DFT results

Task: estimate the HSE06 ΔSCF result for a Zr atom (bonded to 6 O at 1.99 to 2.47 Å; 2.3 Å from the defect's centre; 1.5 Å into the orthorhombic Hf0.5Zr0.5O2 from the interface) at an O vacancy (charge +2; 0.4 Å into the orthorhombic Hf0.5Zr0.5O2 from the interface) in a stack of orthorhombic Hf0.5Zr0.5O2(100) on amorphous SiO2 (remark: atoms' shifts narrowly missed their lab check; one small model of the interface; the alloy is an ordered stand-in).
Answer: ΔBE (Zr 3d, same atom, with defect minus without) 0.59 eV